{"compound": "gas-phase reaction CH3CH(CH3)NCCH2 → CH3CHCH2 + CH2CNH", "method": "ωB97M(2)//ωB97M-V", "remark": "the same calculation in ωB97M-V missed its lab check on main-group barriers", "activation enthalpy at 298 K (one step) [kJ/mol]": 280.2}
{"compound": "gas-phase reaction Si(CH3)2(N(CH3)2)2 + SiH(OSiH3)3 → SiH(CH3)2(N(CH3)2) + Si(OSiH3)3(N(CH3)2)", "system": "second reactant: a molecular model of a hydride; surface modeled: silica", "method": "PBE0-D3(BJ)//ωB97X-D3(BJ)", "remark": "not checked against measurements", "activation enthalpy at 298 K (from separated reactants, singlet path) [kJ/mol]": 87.1}
{"compound": "gas-phase reaction SeCl2 + H2O → SeCl(OH) + HCl", "method": "ωB97M(2)//PBE0-D3(BJ)", "remark": "not checked against measurements; the barrier from the reactants' complex may be much higher", "activation enthalpy at 298 K (one step, from separated reactants) [kJ/mol]": 86.2}
{"compound": "gas-phase reaction BMe2(NHiPr) → BMe2(NH2) + propene", "method": "ωB97M-V//PBE0-D3(BJ)", "remark": "not checked against measurements", "activation enthalpy at 298 K (one step) [kJ/mol]": 349.2, "Gibbs energy of activation at 298 K and 1 bar (one step) [kJ/mol]": 345, "Gibbs energy of activation at 500 K and 1 bar (one step) [kJ/mol]": 343, "Gibbs energy of activation at 700 K and 1 bar (one step) [kJ/mol]": 340}
{"compound": "silylation channel of the gas-phase AlCl3 + SiH2Cl2 reaction leading to Al(SiHCl2)Cl2 + HCl", "method": "PBE0-D3(BJ)//ωB97X-D3(BJ)", "remark": "not checked against measurements", "activation enthalpy at 298 K (from separated reactants, singlet path) [kJ/mol]": 139.0}
{"compound": "gas-phase ligand-exchange reaction Ti(CH3)Cl3 + Si2H6 → TiH(CH3)Cl2 + SiH3SiH2Cl", "method": "CCSD(T)//ωB97X-D3(BJ)", "remark": "not checked against measurements; its basis overbinds saddles with such heavy atoms, so the barrier is probably too low", "activation enthalpy at 298 K (from separated reactants, singlet path) [kJ/mol]": 114.8}
{"compound": "gas-phase reaction BMe3 + H2O → BMe2(OH) + CH4", "method": "r2SCAN-D4//PBE0-D3(BJ)", "remark": "not checked against measurements; the barrier from the reactants' complex may be much higher", "activation enthalpy at 298 K (one step, from separated reactants) [kJ/mol]": 72.1}
{"compound": "gas-phase reaction Sb(vinyl)3 → SbH(vinyl)2 + C2H2", "method": "CCSD(T)//PBE0-D3(BJ)", "remark": "not checked against measurements", "activation enthalpy at 298 K (one step) [kJ/mol]": 294.9}
{"compound": "gas-phase reaction Si(CH3)2(N(CH3)2)2 + SiH(OSiH3)3 → Si(CH3)2(N(CH3)2)(Si(OSiH3)3) + HN(CH3)2", "system": "second reactant: a molecular model of a hydride; surface modeled: silica", "method": "ωB97M-V//ωB97X-D3(BJ)", "remark": "not checked against measurements", "activation enthalpy at 298 K (from separated reactants, singlet path) [kJ/mol]": 184.1}
{"compound": "gas-phase reaction ZrCl4 + H2O → ZrCl3(OH) + HCl", "method": "CCSD(T)//PBE0-D3(BJ)", "remark": "not checked against measurements; the barrier from the reactants' complex may be much higher", "activation enthalpy at 298 K (one step, from separated reactants) [kJ/mol]": 17.4}
{"compound": "the gas-phase protolysis MoOCl4 + HI → MoOCl3I + HCl", "method": "r2SCAN-D4//ωB97X-D3(BJ)", "remark": "the same calculation in ωB97M-V missed its lab check on activation energies", "activation enthalpy at 298 K (from separated reactants, singlet path) [kJ/mol]": 43.3}
{"compound": "gas-phase protolysis NiCp2 + N2H4 → Ni(NH2NH)Cp + CpH", "method": "r2SCAN-D4//ωB97X-D3(BJ)", "remark": "the same calculation in ωB97M-V missed its lab check on activation energies; the saddle lies below the separated products", "activation enthalpy at 298 K (from separated reactants, singlet path) [kJ/mol]": 70.9}
{"compound": "gas-phase reaction SiMe3(NMe2) + HF → SiMe2F(NMe2) + CH4", "method": "ωB97M-V//PBE0-D3(BJ)", "remark": "not checked against measurements; the barrier from the reactants' complex may be much higher", "activation enthalpy at 298 K (one step, from separated reactants) [kJ/mol]": 121.5, "Gibbs energy of activation at 298 K and 1 bar (one step, from separated reactants) [kJ/mol]": 170, "Gibbs energy of activation at 500 K and 1 bar (one step, from separated reactants) [kJ/mol]": 203, "Gibbs energy of activation at 700 K and 1 bar (one step, from separated reactants) [kJ/mol]": 236}
{"compound": "the gas-phase oxidative addition Ir(acac)(cod) + SiH4 → IrH(SiH3)(acac)(cod)", "system": "acac: acetylacetonate, cod: 1,5-cyclooctadiene", "method": "r2SCAN-D4//ωB97X-D3(BJ)", "remark": "the same calculation in ωB97M-V missed its lab check on activation energies", "activation enthalpy at 298 K (from separated reactants, singlet path) [kJ/mol]": 21.8}
{"compound": "gas-phase reaction MoCl5 + Si(NH2)4 → Mo(NHSi(NH2)3)Cl4 + HCl", "system": "second reactant: a molecular model of an amino group; surface modeled: silicon nitride", "method": "r2SCAN-D4//ωB97X-D3(BJ) (ωB97X-V for some structures)", "remark": "not checked against measurements; another of the model's groups binds in the highest saddle, which may lie too low", "activation enthalpy at 298 K (from separated reactants, doublet path) [kJ/mol]": -24.5}
{"compound": "gas-phase abstraction Ir(EtCp)(chd) + CH3 → Ir(cyclo[CH2CHCHCHCHCH])(EtCp) + CH4", "system": "chd: 1,3-cyclohexadiene", "method": "PW6B95-D3(BJ)//ωB97X-D3(BJ)", "remark": "the same calculation in ωB97M-V missed its lab check on activation energies", "activation enthalpy at 298 K (from separated reactants, doublet path) [kJ/mol]": 22.2}
{"compound": "gas-phase reaction Pt(MeCp)(CH3)3 → Pt(CH3)2 + cyclo[C(CH3)CHCH(CH3)CHCH]", "method": "r2SCAN-D4//PBE0-D3(BJ)", "remark": "the same calculation in ωB97M-V missed its lab check on main-group barriers", "activation enthalpy at 298 K (one step) [kJ/mol]": 193.1}
{"compound": "gas-phase reaction MoH2Cp2 → MoCp2 + H2", "method": "optB88-vdW//ωB97M-V", "remark": "the same calculation in ωB97M-V missed its lab check on main-group barriers; a bond opens before this saddle, over an unknown barrier; the products need a change of spin", "activation enthalpy at 298 K (one step) [kJ/mol]": 155.9}
{"compound": "gas-phase reaction Si(tBu)Cl3 → SiHCl3 + Me2C=CH2", "method": "CCSD(T)//PBE0-D3(BJ)", "remark": "not checked against measurements", "activation enthalpy at 298 K (one step) [kJ/mol]": 345.3}
{"compound": "gas-phase reaction Ge(OiPr)4 → Ge(OH)(OiPr)3 + propene", "method": "ωB97M(2)//PBE0-D3(BJ)", "remark": "not checked against measurements", "activation enthalpy at 298 K (one step) [kJ/mol]": 244.2}
{"compound": "gas-phase reaction SiH2F2 → SiF2 + H2", "method": "r2SCAN+rVV10//PBE0-D3(BJ)", "remark": "the same calculation in ωB97M-V missed its lab check on main-group barriers", "activation enthalpy at 298 K (one step) [kJ/mol]": 336.0}
{"compound": "gas-phase reaction MoI4 + SiH4 → MoHI3 + SiH3I", "method": "ωB97M-V//PBE0-D3(BJ)", "remark": "not checked against measurements; oxidative addition wasn't searched", "activation enthalpy at 298 K (one step, from separated reactants) [kJ/mol]": 85.1, "Gibbs energy of activation at 298 K and 1 bar (one step, from separated reactants) [kJ/mol]": 126, "Gibbs energy of activation at 500 K and 1 bar (one step, from separated reactants) [kJ/mol]": 154, "Gibbs energy of activation at 700 K and 1 bar (one step, from separated reactants) [kJ/mol]": 182}
{"compound": "gas-phase abstraction Ru(PhEt)(chd) + OH → Ru(cyclo[C(CH2CH2)CHCHCHCHCH])(chd) + H2O", "system": "PhEt: ethylbenzene, chd: 1,3-cyclohexadiene", "method": "PW6B95-D3(BJ)//ωB97X-D3(BJ)", "remark": "the same calculation in ωB97M-V missed its lab check on activation energies", "activation enthalpy at 298 K (from separated reactants, doublet path) [kJ/mol]": -19.2}
{"compound": "gas-phase reaction Al(EtCp) → Al(CH3) + cyclo[C(CH2)CHCHCHCH]", "method": "r2SCAN+rVV10//PBE0-D3(BJ)", "remark": "the same calculation in ωB97M-V missed its lab check on main-group barriers; the saddle lies below the separated products", "activation enthalpy at 298 K (one step) [kJ/mol]": 234.8}